First-principles data

Calculations on Co2Ni5Rh (Pbam) with DFT (r2SCAN) yield a net spin moment of 1.07 μB/atom.

Calculations on monoclinic chromium pentafluoride (CrF₅) (P2₁, monoclinic) with r2SCAN+U+rVV10 yield a mean Bader charge on chromium atoms of 2.47 e and a mean Bader charge on fluorine atoms of -0.49 e.

Calculations on tetragonal ZrPtCu (I4mm, tetragonal) with DFT (r2SCAN) yield an average volume of zirconium atoms by Bader partitioning of 12.8 Å³, an average volume of platinum atoms by Bader partitioning of 22.2 Å³ and an average volume of copper atoms by Bader partitioning of 14.4 Å³.

With DFT (r2SCAN), we obtain for Sc6CrBi2 (P-62m) a mean Bader charge on scandium atoms of 1.22 e, a mean Bader charge on chromium atoms of -3.15 e and a mean Bader charge on bismuth atoms of -2.07 e.

With DFT (r2SCAN), we obtain for orthorhombic Cu₂NiO₃ (Pmmn, orthorhombic) a paramagnetic Curie–Weiss temperature of -126 K.

Calculations on Ag2Au5Zn5 (C2/m) with DFT (r2SCAN) yield a ħω_p (intraband, unscreened) of 7.46 eV, a minimum unscreened plasma energy over polarizations of 6.81 eV, a plasmonic figure of merit −ε′/ε″ at 633 nm of 1.5, an αs (opaque sample) of 18 %, a visible transmittance T_vis at a film thickness of 10 nm of 30 % and an energy width ΔE of the hyperbolic window of 0.00 eV.

Calculations on tetragonal yttrium oxytelluride (Y₂O₂Te) (I4/mmm, tetragonal) with r2SCAN shifted to the HSE06 gap yield a calculated offset of the absorption onset above the band gap of 1.38 eV, an optical absorption edge at 10 μm⁻¹ (direct transitions only) of 3.21 eV, a direct absorption coefficient at 589 nm of 0.00 per μm and a η_max of an ideal 0.5 μm thick solar cell (direct transitions only) of 2.0 %.

Calculations on Sr2Au4Zn3Al (P-4m2) with DFT (r2SCAN) yield a C_abs/V of a small sphere in water (400–700 nm) of 20 μm²/μm³ and a C_abs/V of a small sphere in water (700–1350 nm) of 4.1 μm²/μm³.